Calculated properties

Task: estimate the r²SCAN+rVV10 result for the band of the symmetric N-C stretch of CH3 bonded to N (one mode per cell) at the reacting site after the step O-H* + SiMe3(NMe2) → O-SiMe2(NMe2)* + CH4 on amorphous SiO2 slab bearing 4.1 OH per square nanometer of surface (lateral cell size 1.5 nm²) (remark: such values missed their lab check in r2SCAN+rVV10; one small patch, and a learned potential made the glass; noisy force constants; the product may have lower forms).
Answer: harmonic frequency ω 953 1/cm and harmonic freq. (deuterated, H → D) 828 1/cm

Task: estimate the DD-PBE0 on HSE06 geometries result for a complex of a Sc-for-Hf substitution and an interstitial Cu atom in monoclinic hafnium oxide (space group P21/c, monoclinic) (charge +1, spin 1/2, about C1 symmetry, nucleus: Sc with 7 O at 2.05 to 2.33 Å and 1 Cu at 2.51 Å, part of the defect, 2.51 Å from the atom with the most spin) (remark: transition-metal guests' couplings missed their lab check).
Answer: isotropic ⁴⁵Sc hyperfine coupling constant A_iso -4.94 MHz and axial ⁴⁵Sc HFC parameter b (A∥ = A_iso + 2b) 0.32 MHz